DFT (PBEsol) run on HfZr2Ti5N4 (space group Pmm2), P substituting for N (next to 1 Hf and 5 Ti), 1 in 12 finished: electronic density of states near the Fermi level (within about 0.4 eV) = 0.527 states/eV per atom
r2SCAN+D3(BJ) run on Bi3Se3O (space group P63/m), H substituting for O, 1 in 4 (remark: doubtful) finished: electronic density of states near the Fermi level (within about 0.4 eV) = 0.371 states/eV per atom
DFT (PBEsol) run on Ti3Te (space group P1) (remark: doubtful: it relaxed to a cell whose proportions differ from the given one's by over 8%) finished: electronic density of states near the Fermi level (within about 0.4 eV) = 0.907 states/eV per atom
r2SCAN meta-GGA run on TiS2, nanosheet finished: electronic density of states near the Fermi level (within about 0.4 eV) = 0.140 states/eV per atom
SOGGA run on Sc5Rh4Sn (space group P4/mmm) finished: electronic density of states near the Fermi level (within about 0.4 eV) = 0.464 states/eV per atom
HSE06 hybrid DFT run on ZnIn7 (space group Fm-3m) (remark: doubtful) finished: electronic density of states near the Fermi level (within about 0.4 eV) = 0.493 states/eV per atom
HSE06 hybrid DFT run on Ba2MgAu3Zn4 (space group P-4m2) finished: electronic density of states near the Fermi level (within about 0.4 eV) = 0.451 states/eV per atom
DFT (PBEsol) run on NbW2MoS8 (space group P1), Bi substitutional on W (Bi_W) (site 1 of 2), 1 of 6 replaced finished: electronic density of states near the Fermi level (within about 0.4 eV) = 0.264 states/eV per atom
vdW-DF3-opt2 run on SrRuP (space group P4/nmm), neutral missing P atom (v_P), supercell of 24 atoms finished: electronic density of states near the Fermi level (within about 0.4 eV) = 0.665 states/eV per atom
DFT (PBEsol) run on Ag9AuSn4 (space group P1), middle pair finished: electronic density of states near the Fermi level (within about 0.4 eV) = 0.305 states/eV per atom, defect–defect interaction energy (negative if attractive) = -0.005 eV
HSE06 hybrid DFT run on Cr3Se4 (space group P-1), neutral Se on the Cr site (Se_Cr) (site 2 of 2), supercell of 28 atoms finished: electronic density of states near the Fermi level (within about 0.4 eV) = 0.119 states/eV per atom, DOS spin polarization near EF = 30.79 %, net spin magnetisation per cell = 4 Bohr magnetons, highest spin moment of any atom = 3.283 Bohr magnetons
DFT-LDA run on LaYMn4Si4 (space group P4/mmm) finished: electronic density of states near the Fermi level (within about 0.4 eV) = 0.667 states/eV per atom, DOS spin polarization near EF = -22.71 %, highest spin moment of any atom = 2.256 Bohr magnetons
SG4 run on CoSn8 (space group P31m), neutral missing Sn atom (v_Sn) (next to 1 Co and 8 Sn), supercell of 27 atoms finished: electronic density of states near the Fermi level (within about 0.4 eV) = 0.579 states/eV per atom
rMS-RPBEl run on NbS (space group P-3m1) finished: electronic density of states near the Fermi level (within about 0.4 eV) = 0.610 states/eV per atom
r2SCAN meta-GGA run on MoAl5 (space group P6322), Ti substitutional on Al (Ti_Al) (site 3 of 3), 1 of 30 replaced finished: electronic density of states near the Fermi level (within about 0.4 eV) = 0.228 states/eV per atom
SOGGA run on Heusler-type Mn3Si (remark: doubtful) finished: electronic density of states near the Fermi level (within about 0.4 eV) = 0.945 states/eV per atom, DOS spin polarization near EF = 67.51 %, highest spin moment of any atom = 2.287 Bohr magnetons; vs experimental value: ordered moment = 0.19 μB (DO3, for Mn, A,C site)
r2SCAN meta-GGA run on MgPt6Pd (space group Fm-3m) finished: electronic density of states near the Fermi level (within about 0.4 eV) = 0.943 states/eV per atom
r2SCAN+SOC run on Ir3Cu (space group P4/mmm), neutral Cu on the Ir site (Cu_Ir) (next to 12 Ir), supercell of 32 atoms finished: electronic density of states near the Fermi level (within about 0.4 eV) = 0.843 states/eV per atom
vdW-DF-C09 run on Au5In3 (space group Cmcm), Sn substitutional on In (Sn_In) (7-fold site), 1 of 12 replaced finished: electronic density of states near the Fermi level (within about 0.4 eV) = 0.315 states/eV per atom
HSE06 hybrid DFT run on MoAl12 (space group Im-3) (remark: doubtful) finished: electronic density of states near the Fermi level (within about 0.4 eV) = 0.250 states/eV per atom
HSE06 hybrid DFT run on antiperovskite PdCu3N, B substitutional on N (B_N), 1 of 7 replaced finished: electronic density of states near the Fermi level (within about 0.4 eV) = 0.132 states/eV per atom
DFT-LDA run on URuSb (space group P-62m), Ir substituting for Ru (next to 3 Sb and 6 U), 1 in 9 finished: electronic density of states near the Fermi level (within about 0.4 eV) = 2.057 states/eV per atom, DOS spin polarization near EF = 66.53 %, net spin magnetisation per cell = 18.98 Bohr magnetons, highest spin moment of any atom = 1.851 Bohr magnetons
r2SCAN meta-GGA run on CoNi2Cu2 (space group I4mm) finished: electronic density of states near the Fermi level (within about 0.4 eV) = 0.874 states/eV per atom, DOS spin polarization near EF = -62.84 %, highest spin moment of any atom = 1.959 Bohr magnetons
r2SCAN meta-GGA run on MnPd7 (space group Fm-3m) (remark: not the ground state) finished: electronic density of states near the Fermi level (within about 0.4 eV) = 0.928 states/eV per atom, DOS spin polarization near EF = -32.26 %, highest spin moment of any atom = 4.372 Bohr magnetons
HSE06 hybrid DFT run on Cu5Hg2Ga (space group Fmmm) finished: electronic density of states near the Fermi level (within about 0.4 eV) = 0.199 states/eV per atom
DFT (PBEsol) run on SrSbH (space group P1) finished: electronic density of states near the Fermi level (within about 0.4 eV) = 0.125 states/eV per atom
SCAN+rVV10 run on Mg2NiCu (space group Fm-3m), Fe substituting for Cu, 1 in 8 finished: electronic density of states near the Fermi level (within about 0.4 eV) = 0.468 states/eV per atom, DOS spin polarization near EF = -9.32 %, net spin magnetisation per cell = 3.421 Bohr magnetons, highest spin moment of any atom = 3.013 Bohr magnetons
r2SCAN meta-GGA run on Sc5TeSe5 (space group P-1), neutral Sc on the Se site (Sc_Se) (site 1 of 3), supercell of 33 atoms finished: electronic density of states near the Fermi level (within about 0.4 eV) = 0.574 states/eV per atom
r2SCAN meta-GGA run on YZrMo4 (space group F-43m), neutral missing Y atom (v_Y), supercell of 24 atoms finished: electronic density of states near the Fermi level (within about 0.4 eV) = 1.017 states/eV per atom
optB88-vdW run on Ni2In3 (space group P-3m1), Ir substituting for In (6-fold site), 1 in 18 finished: electronic density of states near the Fermi level (within about 0.4 eV) = 0.492 states/eV per atom
r2SCAN meta-GGA run on In4SbTe3 (space group I4/mmm) finished: electronic density of states near the Fermi level (within about 0.4 eV) = 0.338 states/eV per atom
DFT-LDA run on YAuBi2 (space group C2/m) finished: electronic density of states near the Fermi level (within about 0.4 eV) = 0.431 states/eV per atom